Calculated properties

Crystal; Case; Method; Remark; Result
amorphous HfO2 with 6.7 OH per nm²; "reaction HfCl4 → HfCl3* + Cl* at a full inhibitor layer of dichlorodimethylsilane (bound by SiMe2Cl2 + H* → SiC2H6Cl* + HCl; 3.3 per nm²), less one molecule per cell,, 1.19 nm² cell, gas at 10 Pa"; transition-state theory on HSE06-D3(BJ)//r2SCAN+rVV10; "not checked against measurements; an unconfirmed saddle; one patch of a glass that a learned potential made; with estimated vibrations"; log10 of the rate constant of the reaction from the adsorbed state in s⁻¹ (250 °C) 2.4
amorphous SiO2 with 4.1 OH/nm²; "reaction O-H* + AlH3(NMe3) → O-AlH2(NMe3)* + H2 (AlH3(NMe3) = trihydrido(trimethylamine)aluminium) at a full inhibitor layer of (dimethylamino)trimethylsilane (bound by SiMe3(NMe2) + H* → SiC3H9* + C2H7N; 2.8 per nm²), at a gas pressure of 10 Pa, in a 1.45 nm² simulation cell"; transition-state theory on HSE06-D3(BJ)//r2SCAN+rVV10; "not checked against measurements; one patch of a glass that a learned potential made; the slab has a lower form; with estimated vibrations"; log10 of the rate constant of the reaction from the adsorbed state in s⁻¹ (250 °C) -0.1
pristine Cu(111); reaction Hf(MeCp)2Me2 → Hf(MeCp)Me2* + MeCp* (Hf(MeCp)2Me2 = dimethylbis(methylcyclopentadienyl)hafnium), at a gas pressure of 10 Pa, in a 1.48 nm² simulation cell; transition-state theory on optB88-vdW//r2SCAN+rVV10; "r2SCAN+rVV10 missed its lab check on sticking probabilities; the saddle may be that of another motion; with estimated vibrations"; log10 of the rate constant of the reaction from the adsorbed state in s⁻¹ (250 °C) -3.4
(2×1) oxygen-covered W(110) surface (½ ML in threefold sites); "reaction MoCl5 → MoCl4* + Cl* at a full inhibitor layer of butanethiol (bound by BuSH → C4H9S* + ½ H2; 5.3 per nm²), at a gas pressure of 10 Pa, in a 1.70 nm² simulation cell"; transition-state theory on rev-vdW-DF2//r2SCAN+rVV10; "not checked against measurements; a higher saddle may lie on the way; an inhibitor lifts off the surface, over an unknown barrier; an unconfirmed saddle; each molecule is taken to wait as the bound ion; includes a rearrangement of the surface; the adsorbed precursor is ionized, so this holds only at about one per cell; the inhibitors move aside, over an unknown barrier; with estimated vibrations"; log10 of the rate constant of the reaction from the adsorbed state in s⁻¹ (400 °C) -5.1
bare Ru(0001); "reaction [C4H9S]* + Si(OH)(OtBu)3 → OH* + [C4H9S]Si(OtBu)3 (Si(OH)(OtBu)3 = tris(tert-butoxy)(hydroxy)silane) at a full inhibitor layer of butanethiol (bound by BuSH → C4H9S* + ½ H2; 5.7 per nm²), 1.57 nm² cell, gas at 10 Pa"; transition-state theory on rev-vdW-DF2//r2SCAN+rVV10; "not checked against measurements; a surface atom is drawn up, over an unknown barrier; an inhibitor lifts off the surface, over an unknown barrier; from a constrained structure, not a true saddle; its electronic state is in doubt; with estimated vibrations"; log10 of the rate constant of the reaction from the adsorbed state in s⁻¹ (250 °C) -63.6
bare TiN(100); "reaction Ru(cymene)(chd) → Ru(cymene)* + chd* (Ru(cymene)(chd) = (1,3-cyclohexadiene)(p-cymene)ruthenium) at a full inhibitor layer of acetylacetone (enol) (bound by Hacac → C5H7O2* + ½ H2; 3.4 per nm²), less one molecule per cell,, 1.78 nm² cell, gas at 10 Pa"; transition-state theory on rev-vdW-DF2//r2SCAN+rVV10; "not checked against measurements; from a constrained structure, not a true saddle; its electronic state is in doubt; with estimated vibrations"; log10 of the rate constant of the reaction from the adsorbed state in s⁻¹ (250 °C) -36.7